| Crystal | Space group | Case | Method | EA [eV] |
|---|---|---|---|---|
| SrGeOSe2(100) slab | P212121, No. 19 | 4.6 Å slab | HISS | 2.69 |